Computed values

Formula & Symmetry & Theory & Average electron effective mass [m_e] \\
\hline
ordered Sr$_{0.5}$Ca$_{0.5}$Se$_3$ & P-4 & r²SCAN+SOC & 0.60 \\